Calculated properties

Q: What does r2SCAN+rVV10 give for the reaction O-H* + EtI → O-C2H5* + HI (EtI = iodoethane) on methylated a-SiO2 (SiOCH model) with 2.8 Si-CH3 and 1.4 OH per nm² (1.45 nm² cell) (remark: one patch of a glass that a learned potential made; the slab may have a lower form)?
A: The Bader charge of the reacting O atom at the transition state is -1.42 e, the Bader charge of the reacting H atom at the transition state is 0.60 e, the Bader charge of the reacting C atom at the transition state is 0.05 e and the Bader charge of the reacting I atom at the transition state is -0.57 e.